DFT results

We ran GGA-PBEsol on cubic Rh-Ga compound Rh$_{3}$Ga [Pm-3m] and found that its cell parameter a is 3.789 Å, its ρ$_{calc}$ is 11.55 g/cm3 and its average nearest-neighbor distance is 2.680 Å.
When Hf5Ni3 [P4/mmm] is calculated with r2SCAN meta-GGA, the cell parameter a is 3.163 Å, the cell parameter along the c axis is 13.88 Å, the ρ$_{calc}$ is 12.78 g/cm3 and the average nearest-neighbor distance is 2.748 Å.